First-principles data

HSE06+D3 gives Al2S4Te in C2/m, no. 12 (using the Ga2TeS4 cell parameters) (remark: without LO-TO splitting) a highest zone-center phonon of 552 cm⁻¹.
B3PW91 gives magnesium molybdenum nitride (MgMoN2) in P6_3/mmc, no. 194 (P = 12 GPa) a theoretical smallest direct gap of 2.809 eV.
MS0 gives HfTiN2S in I4mm (+1% biaxial strain in the (001) plane) a volume of 18.5 Å³ per atom.
TASK gives GeSi5 in Imm2, no. 44 a theoretical band gap of 0.99 eV.